{"compound": "RbNaAg2Cl4", "space_group": "#23", "method": "r2SCAN+rVV10", "energy above hull [meV/atom]": 52, "cohesive energy [eV/atom]": 3.09, "density [g/cm³]": 3.69}
{"compound": "La2Zn4AlSi3", "space_group": "#115", "method": "r2SCAN", "formation energy [eV per atom]": -0.47}
{"compound": "Ca3Zn3In8", "space_group": "Immm", "method": "r2SCAN", "absorption of a small sphere in water (400 to 700 nm) [μm²/μm³]": 11, "absorption of a small sphere in water (700 to 1350 nm) [μm²/μm³]": 3.3}
{"compound": "Rb3U2TiTe6", "space_group": "C2/m", "method": "r2SCAN+rVV10", "site moments (U) [μB]": 2.61, "site moments (Ti) [μB]": 1.40}
{"compound": "KAu3Te2", "space_group": "P-3m1", "method": "r2SCAN+rVV10", "energy above hull [meV/atom]": 77, "cohesive energy [eV/atom]": 3.21, "density [g/cm³]": 7.86, "formation energy with spin-orbit coupling [eV/atom]": -0.291}
{"compound": "SmFe4P12", "space_group": "#204", "method": "r2SCAN", "elastic constant (C11) [GPa]": 347, "elastic constant (C12) [GPa]": 75.2, "elastic constant (C44) [GPa]": 124}
{"compound": "Cs2RbPbBr5", "space_group": "#71", "method": "r2SCAN+rVV10 shifted to the HSE06 gap", "onset of direct absorption at 1 per μm [eV]": 3.46, "calculated onset above band gap [eV]": 0.09, "onset of direct absorption at 10 per μm [eV]": 3.46, "direct absorption at 589 nm [per μm]": 0.00, "efficiency of an ideal solar cell 0.5 μm thick by direct absorption [%]": 1.4}
{"compound": "CaPdAgSn", "space_group": "F-43m", "method": "r2SCAN", "colour CIELAB (L*)": 85, "colour CIELAB (a*)": -9, "colour CIELAB (b*)": 15, "colour CIELAB (C*)": 17}